{"compound": "SiH3N(CH3)2 + SiH2Cl2 → SiH3Cl + SiH2ClN(CH3)2 (gas-phase ligand exchange)", "method": "PW6B95-D3(BJ)//ωB97X-D3(BJ)", "remark": "not checked against measurements", "enthalpy of activation at 298 K (singlet pathway, from separated reactants) [kJ/mol]": 32.8}
{"compound": "insertion reaction SiCl(CH3)3 + SiH2 → CH3Si(CH3)2SiH2Cl in the gas phase", "method": "r2SCAN-D4//ωB97X-D3(BJ)", "remark": "the same calculation in ωB97M-V missed its lab check on activation energies", "enthalpy of activation at 298 K (singlet pathway, from separated reactants) [kJ/mol]": -31.6}
{"compound": "the gas-phase reaction ZrMe4 + H2S → ZrMe3(SH) + CH4", "method": "ωB97M(2)//PBE0-D3(BJ)", "remark": "not checked against measurements; the barrier from the reactants' complex may be much higher", "Δ‡H (one step, 298 K, from separated reactants) [kJ/mol]": 22.4}
{"compound": "gas-phase oxidative addition CoCp(CO) + H2O → CoHCp(OH)(CO)", "method": "PBE0-D3(BJ)//ωB97X-D3(BJ)", "remark": "the same calculation in ωB97M-V missed its lab check on activation energies", "ΔH‡ (298 K, triplet path, vs. separated reactants) [kJ/mol]": 143.4}
{"compound": "gas-phase reaction Al(CH3CH(CH3)O)(CH3)2 → Al(CH3)3 + CH3CHO", "method": "ωB97M-V//PBE0-D3(BJ)", "remark": "this method missed its lab check on main-group barriers; the saddle lies below the separated products", "ΔH‡_298 (single step) [kJ/mol]": 161.5}
{"compound": "SiBr4 + CH3 → SiBr3 + CH3Br (abstraction, gas phase)", "method": "r2SCAN-D4//ωB97X-D3(BJ)", "remark": "the same calculation in ωB97M-V missed its lab check on activation energies; the saddle lies below the separated products", "activation enthalpy at 298 K relative to the separated reactants on the doublet surface [kJ/mol]": 67.8}
{"compound": "gas-phase reaction Ta(NEtMe)5 → Ta(NHMe)(NEtMe)4 + C2H4", "method": "ωB97M(2)//PBE0-D3(BJ)", "remark": "not checked against measurements", "ΔH^‡(298 K), single step [kJ/mol]": 268.0}
{"compound": "gas-phase reaction Si(CH3)3(N(C(CH3)(NCH3))(CH3)) → Si(CH2)(CH3)(N(C(CH3)(NCH3))(CH3)) + CH4", "method": "RPBE//PBE0-D3(BJ)", "remark": "the same calculation in ωB97M-V missed its lab check on main-group barriers", "ΔH‡_298 (single step) [kJ/mol]": 292.0}
{"compound": "gas-phase reaction ZrEt4 → ZrHEt3 + C2H4", "method": "CCSD(T)//ωB97M-V", "remark": "not checked against measurements; the saddle lies below the separated products", "ΔH^‡(298 K), single step [kJ/mol]": 89.7}
{"compound": "gas-phase reaction SiHCl3 + NH3 → SiCl3(NH2) + H2", "method": "ωB97M-V//PBE0-D3(BJ)", "remark": "not checked against measurements; the barrier from the reactants' complex may be much higher", "Δ‡H (one step, 298 K, from separated reactants) [kJ/mol]": 154.3, "activation Gibbs energy ΔG‡ at 298 K and 1 bar for a single step, with separated reactants as the zero of energy [kJ/mol]": 197, "activation Gibbs energy ΔG‡ at 500 K and 1 bar for a single step, with separated reactants as the zero of energy [kJ/mol]": 227, "activation Gibbs energy ΔG‡ at 700 K and 1 bar for a single step, with separated reactants as the zero of energy [kJ/mol]": 256}
{"compound": "the gas-phase ligand exchange Ni(tmeda)Cl2 + Si2H6 → NiH(tmeda)Cl + SiH3SiH2Cl", "system": "tmeda: tetramethylethylenediamine", "method": "PW6B95-D3(BJ)//ωB97X-D3(BJ)", "remark": "not checked against measurements; the saddle lies below the separated products", "ΔH‡ (298 K, triplet path, vs. separated reactants) [kJ/mol]": 66.6}
{"compound": "gas-phase reaction Mo(MeCp)(CO)(NO) + Si(OH)(NH2)3 → MoH(OSi(NH2)3)(MeCp)(CO)(NO)", "system": "second reactant: a molecular model of a silanol on nitride; surface modeled: silicon nitride", "method": "ωB97M-V//ωB97X-D3(BJ)", "remark": "not checked against measurements", "enthalpy of activation at 298 K (singlet pathway, from separated reactants) [kJ/mol]": -17.0}
{"compound": "the gas-phase reaction Mo(NMe2)4 + HF → MoF(NMe2)3 + HNMe2", "method": "r2SCAN-D4//ωB97M-V", "remark": "not checked against measurements; the saddle lies below the separated products; the reactants first form a complex; a lower saddle may have been missed; the barrier from the reactants' complex may be much higher", "Δ‡H (one step, 298 K, from separated reactants) [kJ/mol]": -52.6}
{"compound": "gas-phase reaction InEt3 → InHEt2 + C2H4", "method": "r2SCAN-D4//PBE0-D3(BJ)", "remark": "not checked against measurements", "ΔH^‡(298 K), single step [kJ/mol]": 122.8}
{"compound": "gas-phase reaction AlMe2(NEt2) → AlHMe2 + EtN=CHMe", "method": "CCSD(T)//PBE0-D3(BJ)", "remark": "not checked against measurements; the saddle lies below the separated products", "ΔH^‡(298 K), single step [kJ/mol]": 144.8}
{"compound": "the gas-phase protolysis AlH(CH3)2 + N2H4 → Al(NH2NH)(CH3)2 + H2", "method": "CCSD(T)//ωB97X-D3(BJ)", "remark": "the same calculation in ωB97M-V missed its lab check on activation energies", "enthalpy of activation at 298 K (singlet pathway, from separated reactants) [kJ/mol]": 3.6}